At the DFT-r2SCAN level, Ba3ZnGa3 (C2/m, no. 12) shows a Ba 5d PDOS at EF (states/eV/Ba atom) of 0.43, a Zn 3d PDOS at EF (states/eV/Zn atom) of 0.010, a Ga 4s PDOS at EF (states/eV/Ga atom) of 0.019 and a Ga 4p PDOS at EF (states/eV/Ga atom) of 0.46.
At the DFT-r2SCAN level, Na2Tl3OsO6 (C2/m, no. 12) shows a Tl 6s PDOS at EF (states/eV/Tl atom) of 0.026, a Tl 6p PDOS at EF (states/eV/Tl atom) of 0.085, an Os 5d PDOS at EF (states/eV/Os atom) of 0.98 and an O 2p PDOS at EF (states/eV/O atom) of 0.17.
According to DFT-r2SCAN, SrEuZrTiO6 (F-43m) has a Sr 4d PDOS at EF (states/eV/Sr atom) of 0.001, a Eu 5d PDOS at EF (states/eV/Eu atom) of 0.002, a Eu 4f PDOS at EF (states/eV/Eu atom) of 0.72, a Zr 4d PDOS at EF (states/eV/Zr atom) of 0.007, a Ti 3d PDOS at EF (states/eV/Ti atom) of 0.015 and an O 2p PDOS at EF (states/eV/O atom) of 0.002.
According to r2SCAN+rVV10, MnAuSe2 (Ibam) has a Mn 3d PDOS at EF (states/eV/Mn atom) of 0.082, an Au 5d PDOS at EF (states/eV/Au atom) of 0.049 and a Se 4p PDOS at EF (states/eV/Se atom) of 0.065.